First-principles data

Calculations on the first intermediate in the aqueous cleavage of the Si-O bond of SiH3-OSiH3 (a cluster model of hydrogen silsesquioxane) by HF with H3O⁺ (3 further explicit waters, etchant at 1 mol/L, its parts already together, associative path; at this point: adduct) with B3LYP-D4/C-PCM yield a distance between the central Si and the leaving O of 1.831 angstrom, a Si–F bond distance (new bond) of 1.893 angstrom and an angle subtended at the central atom by the added group and the leaving group of 179 degrees.

With r2SCAN + Boltzmann transport, we obtain for Ni2YGe2 (I4/mmm, #139) (remark: this method missed its lab check) an electrical resistivity due to phonon scattering at 673 K, current along a of 66.6 μΩ cm, an electron-phonon resistivity at 673 K along [001] of 34.9 μΩ cm and a direction-averaged phonon-limited resistivity at 673 K of 51.1 μΩ cm.

Calculations on an In atom (with a share of the trapped electrons; neighbours O at 2.23, 2.31, 2.33, 2.33 and 2.41 Å; nearest metal In at 2.94 Å; 1.62 Å from the defect) at an O vacancy (charge 0; the missing O was bonded to 2 In and 1 Ga; nearest metals In at 1.6 Å, In at 1.8 Å, Ga at 2.8 Å, In at 3.2 Å and In at 3.9 Å) in amorphous mixed oxide of indium, gallium and zinc in the atomic proportions 4:1:1 with HSE06 on r2SCAN geometries (remark: such values missed their lab check, which had only other elements; a learned potential made the glass; includes a lasting rearrangement of the glass; the sign means little, as η is near 1) yield a quadrupole coupling constant C_Q of ¹¹⁵In of 218 MHz and a η (EFG) of 0.97.

With HSE06, we obtain for the Si_{Ga}-Zn_{Ga} associate in InGaZnO4 (IGZO) (P2/m, #10) (Ga and Zn ordered in rows, charge +1, spin 1/2, about C1 symmetry, nucleus: Si with 4 O at 1.64 to 1.68 Å, part of the defect, 5.18 Å from the atom with the most spin) (remark: the isotropic part lacks core polarization) a ²⁹Si principal hyperfine coupling constant (smallest in magnitude) of -0.10 MHz, a ²⁹Si A-tensor principal component of second-largest magnitude of 0.16 MHz and a ²⁹Si principal hyperfine coupling constant of largest magnitude of 0.19 MHz.

Calculations on silver at the Σ7 (321)[-111] symmetric tilt grain boundary in fcc copper (solute replacing Cu at 1.8 Å from the GB plane, coverage of 1 atom per 0.96 nm²) with r2SCAN (remark: this method missed its lab check) yield a segregation energy ΔE_seg from a bulk Cu substitutional site (negative if bound) of -0.31 eV.

Calculations on surface dissociation of adsorbed P2 to 2 adsorbed P atoms on the silicon-terminated (10-12) facet of NbSi2 with harmonic transition-state theory on r2SCAN+rVV10//rev-vdW-DF2 (remark: the same calculation in rev-vdW-DF2 missed its lab check on barriers; the surface itself rearranges) yield a log10 of the forward rate coefficient in s⁻¹ at 200 °C of 3.8, a log10 of the forward rate coefficient in s⁻¹ at 300 °C of 5.4 and a log10 of the forward rate coefficient in s⁻¹ at 400 °C of 6.5.

Calculations on the decomposition of adsorbed CHOH to adsorbed COH and adsorbed H on the silicon-terminated (10-11) face of hexagonal MoSi2 with rev-vdW-DF2 (remark: this method missed its lab check; the barrier may be too low, as DFT didn't follow the whole path) yield a transition-state energy relative to the adsorbed reactant of 0.76 eV.

With ωB97M-V//ωB97X-D3(BJ), we obtain for dissociative electron ionisation of an isolated TiHF3 molecule giving neutral TiF3, H⁺ and 2 outgoing electrons (remark: not checked against measurements) a 0 K thermochemical limit for the reaction of 15.77 eV.

With r2SCAN ΔSCF on HSE06 geometries, we obtain for an N atom (bonded to 3 Si at 1.69 to 1.83 Å; 2.6 Å from the defect's centre; 5.1 Å into the amorphous Si3N4 from the interface at the metal face (0001) of Al0.25Ga0.75N) at an N dangling bond (backed by two Si) (charge 0; spin moment 1 μB; 3.3 Å into the amorphous Si3N4 from the interface at the metal face (0001) of Al0.25Ga0.75N) in a stack of Si3N4 on polar Al0.25Ga0.75N surfaces (remark: atoms' shifts narrowly missed their lab check; one small model of the interface; the mean of any spin-split line; includes this model's interface dipole) a N 1s core-level shift (CLS) from the mean binding energy inside the Al0.25Ga0.75N in the absence of the defect of 0.12 eV.

Calculations on the H_{N} defect in AlN (aluminum nitride) (defects of charge +2 at 1 × 10²⁰ cm⁻³, no scattering by free electrons or holes) with PBEsol (partly with r2SCAN force constants) + T-matrix and Boltzmann transport (remark: the same calculation in r2SCAN missed its lab check on dopants that give free carriers; the defect's scattering is probably a little low) yield a κL (⊥ c, 300 K) of 153 W/m-K and a lattice thermal conductivity along the c axis at room temperature of 138 W/m-K.

With PBEsol, we obtain for the polar o-phase of Hf0.5Zr0.5O2 (Pca2₁) ((011)-oriented film at -2% biaxial strain, single Hf16Zr16O64 special quasirandom structure) (remark: not checked against measurements) a direction-averaged clamped-strain static permittivity of 23.2, an out-of-plane static relative permittivity of the film, strain-clamped of 25.1, a mean high-frequency relative permittivity of 5.34, an ε11^S (static, a = long axis) of 19.9, a static dielectric tensor component ε22 at constant strain of 25.8 and an εcc(0) at fixed strain, c being the polar axis of 23.8.

Calculations on zinc blende Al0.67Sc0.33N with compensating vacancies on 4.17% of the cation sites and compensating vacancies on 4.17% of the N sites (stress-free, one quasi-random Al30Sc16N46 cell) with HSE06 on r2SCAN+rVV10 geometries (remark: not checked against measurements) yield an energy difference from the wurtzite phase, E − E_wurtzite of 135.4 meV per formula unit.

With r2SCAN, we obtain for bcc Mo Σ5 (310)[001] symmetrical tilt grain boundary with Re impurity (solute replacing Mo at 1.2 Å from the GB plane, coverage of 1 atom per 0.78 nm²) (remark: this method missed its lab check) a segregation energy ΔE_seg from a bulk Mo substitutional site (negative if bound) of -0.16 eV.

With ωB97M-V//ωB97X-D3(BJ), we obtain for gaseous GaF2(NH2) (name: amidodifluorogallium) a N 2p character of the orbital vacated on vertical ionization of 92 %, a Ga 4p character of the orbital vacated on vertical ionization of 4 % and a root-mean-square (RMS) radius of the orbital from which the electron is removed in vertical ionization of 1.1 angstrom.

Calculations on Ni-terminated δ-Ni2Si(100) with S substituted for one Ni atom 4.4 Å below the surface (indexed with b < a < c) with BEEF-vdW on rescaled rev-vdW-DF2 geometries (remark: the same calculation in rev-vdW-DF2 missed its lab check on pure metals; the clean slab may be magnetic) yield a formation energy of substitutional S from gaseous H2S, yielding H2 gas and ferromagnetic bulk Ni of 3.08 eV.

With ωB97M-V//ωB97X-D3(BJ), we obtain for Ru(CO)4(OH2)⁺ → H2O⁺ + Ru(CO)4 (gas phase) (remark: not checked against measurements) an E_diss at 0 K of 6.07 eV.

Calculations on the 12 In atoms in amorphous indium zinc oxide with an atomic In:Zn ratio of 1:5 (undefected host, quenched structure no. 2) with r2SCAN with semicore states (remark: such values missed their lab check, which had only other elements; a learned potential made the glass) yield a mean abs(C_Q) of In-115 over all sites of 158 MHz, a mean absolute ¹¹⁵In C_Q of the 8 InO5 sites of 169 MHz and a mean absolute ¹¹⁵In C_Q of the 4 InO6 sites of 134 MHz.

Calculations on the reaction MoCl5 → MoCl4* + Cl* at a full inhibitor layer of bis(dimethylamino)dimethylsilane (bound by SiMe2(NMe2)2 + H* → SiC4H12N* + C2H7N; 1.7 per nm²) on a-HfO2 slab with 6.7 surface OH per nm² (1.19 nm² periodic slab, gas held at 10 Pa) with transition-state theory on HSE06-D3(BJ)//r2SCAN+rVV10 (remark: not checked against measurements; a higher saddle may lie on the way; a surface atom is drawn up, over an unknown barrier; an unconfirmed saddle; one patch of a glass that a learned potential made; with estimated vibrations) yield a lg(k_rev/s⁻¹), T = 400 °C of -2.9.

Calculations on the reaction Ca* + 2 F* + Hacac(g) → Ca vacancy + CaF(acac)(g) + HF(g) at a top Ca atom (originally bonded to 7 F) on CaF2 (111) (simulation cell with a 1.52 nm² cross-section parallel to the surface) with ωB97M-V//r2SCAN+rVV10 (remark: r2SCAN+rVV10 missed its lab check on which materials etch) yield a ΔE_overall per atom removed of 5.95 eV.

Calculations on an In atom (bonded to 4 O and 2 H; to 6 O without the defect; 2.07 Å from the defect) at an O vacancy holding two H (charge 0; as two H on metals; the missing O was bonded to 2 In and 2 Zn; nearest metals Zn at 2.0 Å, In at 2.1 Å, In at 2.2 Å, Zn at 2.5 Å and Zn at 3.4 Å) in amorphous mixed oxide of indium, gallium and zinc in the atomic proportions 2:1:1 with r2SCAN (remark: not checked against measurements; a learned potential made the glass; with the core hole its sign may differ) yield an initial-state In 1s core-level shift (CLS) from the mean In binding energy in the defect-free film of 0.82 eV and an In 1s binding energy shift without final-state effects, relative to the same atom in the absence of the defect of 0.77 eV.

With r2SCAN+rVV10, we obtain for the reaction Hf(MeCp)2Me(OMe) → C14H19HfO* + H* (by C-H scission; Hf(MeCp)2Me(OMe) = methoxo(methyl)bis(methylcyclopentadienyl)hafnium) at a full inhibitor layer of butanal (bound by butanal → C4H7O* + ½ H2; 3.8 per nm²) on clean (0001) surface of ruthenium (cell footprint 1.57 nm²) (remark: not checked against measurements; the inhibitors move aside, over an unknown barrier) an apparent activation energy relative to the separated reactants of 0.80 eV, a barrier height measured from the adsorbed state of 1.65 eV and a shift of the transition-state energy by the inhibitor, inhibited less uninhibited surface, each at its best site of 3.13 eV.

With rev-vdW-DF2, we obtain for the elementary step (CH3)3CNH* + * → (CH3)3CN* + H* on Al3Ta(110) with Al termination a length of the breaking N-H bond in the transition state of 1.50 angstrom, an imaginary frequency of the transition state (magnitude, rigid slab) of 1305 cm^-1, a total net Bader charge of the adsorbed species in the TS geometry of -1.47 e and a ZPE correction to Ea,fwd of -0.23 eV.

Calculations on the N primary knock-on atom (PKA) in Si3N4 (silicon nitride) (β phase of Si3N4, site on a 3-fold axis coordinated by 3 Si, 182 atoms, T = 0 K, one 14.3 eV knock-on event directed about 3° from [-1010] and at 50° to a bond vector from the site, aimed 1.3 Å wide of the Si atom 1.1 Å ahead) with r2SCAN (remark: not checked against measurements) yield a stored energy of the relaxed damage of 6.24 eV.

Calculations on Er on In's site in cubic InP (F-43m) (neutral) with r2SCAN yield an off-centre shift of erbium relative to the lattice site of 0.01 angstrom.

Calculations on the gas-phase reaction Ti(NMe2)3(OiPr) → Ti(NMe2)3(OH) + propene with transition-state theory on ωB97M-V//PBE0-D3(BJ) (remark: not checked against measurements) yield a log10 of the first-order rate coefficient at the high-pressure limit, in s⁻¹, at 200 °C of -16.0, a log10 of the first-order rate coefficient at the high-pressure limit, in s⁻¹, at 300 °C of -10.8 and a log10 of the first-order rate coefficient at the high-pressure limit, in s⁻¹, at 400 °C of -7.2.

Calculations on one Sb atom on free-standing monolayer h-BN with a four-atom hole (one B and its three neighbours) with r2SCAN+rVV10 (remark: this method missed its lab check) yield an E_bind at the most favourable binding site, free-atom reference, positive when bound of 1.77 eV, a saddle-point energy for permeation relative to the free atom of 0.75 eV, a most favorable site energy measured from bulk antimony of 1.02 eV, a transition-state energy of through-layer migration, bulk antimony as reference of 3.54 eV, an energy at the global minimum site vs. adatom on the pristine sheet of -1.61 eV and an energy of the penetration transition state referenced to the adatom on the pristine sheet of 0.91 eV.

With r2SCAN, we obtain for an O atom (bonded to 2 In and 2 Zn; 2.48 Å from the defect) at interstitial H (charge -1; as a hydroxyl; nearest metals Zn at 2.4 Å, Zn at 2.5 Å, In at 2.5 Å, In at 2.6 Å and In at 2.7 Å) in amorphous indium zinc oxide with an atomic In:Zn ratio of 1:1 (remark: such values missed their lab check; a learned potential made the glass; it may ionize in a larger cell; metals trap two of the electrons, and in HSE06 such forms are almost never as stable as charge +1; includes a lasting rearrangement of the glass) a ¹⁷O quadrupole coupling C_Q (eQV_zz/h) of 1.98 MHz and a η (EFG) of 0.49.

Calculations on gaseous MoMeCl4 (name: tetrachloro(methyl)molybdenum) with ωB97X-D3(BJ) yield a widest angle at molybdenum between two Mo–Cl bonds of 163 degrees.

Calculations on the gas-phase dissociative electron attachment e⁻ + tBuOH → (CH3)2COH⁻ + CH3 (parent molecule: tert-butanol) with B2GP-PLYP-D3(BJ)//ωB97X-D3(BJ) (remark: not checked against measurements) yield a 0 K thermochemical limit for the reaction of 3.61 eV.

With transition-state theory on optB88-vdW//r2SCAN+rVV10, we obtain for the reaction HfCp(OMe)3 → C8H13HfO3* + H* (by C-H scission; HfCp(OMe)3 = (cyclopentadienyl)trimethoxohafnium) at a full inhibitor layer of acetylacetone (enol) (bound by Hacac → C5H7O2* + ½ H2; 2.7 per nm²) on clean (110) surface of tungsten (1.48 nm² periodic slab, gas held at 10 Pa) (remark: not checked against measurements; with estimated vibrations) an Arrhenius activation energy of the surface reaction starting from the adsorbed state at 250 °C of 1.33 eV, a log k (base 10, k in s⁻¹) for the surface reaction from the adsorbed state at 250 °C of -5.7, a lg(k_rev/s⁻¹), T = 250 °C of 7.6 and a log10 of the reaction probability per surface collision at 250 °C of -17.6.

With r2SCAN, we obtain for the Co_{i} defect in InN (indium(III) nitride) a Bader charge on Co for defect charge state q = +3 of 1.00 e and a Bader charge on Co for defect charge state q = +2 of 0.80 e.

Calculations on layered hexagonal (held flat) Al0.75Sc0.25N with La on 16.7% of the cation sites (clamped to the wurtzite phase's (0001) plane at -2% biaxial strain, one quasi-random Al28Sc12La8N48 cell) with r2SCAN (remark: the same calculation in HSE06 missed its lab check) yield a computed energy band gap (counting any defect levels) of 2.15 eV.